Computed values

Pt2Si(101)/Co2Si(001)
functional: r2SCAN+rVV10
interfacial work of separation: 3.37 J m⁻²
shortest nearest-neighbor distance across the interface: 2.31 Å
contact potential: 0.289 eV

junction between β-Ga0.5Al1.5O3 and β-Ga1.25Al0.75O3, coherently strained to (001)-oriented β-Ga1.25Al0.75O3
functional: a dielectric-dependent hybrid with spin–orbit coupling
conduction band offset (β-Ga1.25Al0.75O3 relative to β-Ga0.5Al1.5O3): -0.669 eV
computed bandgap of β-Ga0.5Al1.5O3: 6.83 eV
computed bandgap of β-Ga1.25Al0.75O3: 5.94 eV

Ni2ZrGe (#14)
functional: r²SCAN
formation energy per atom: -0.60 eV per atom

P63/mmc Ti3AlC2(0001) on P-4m2 InGaSb2(100) [zincblende (110)]
functional: r2SCAN+rVV10 with HSE06 band edges
remark: this method failed a lab check: a barrier's change between two metals on one substrate
Schottky barrier Φ_n: -0.153 eV
Schottky barrier Φ_p: 0.265 eV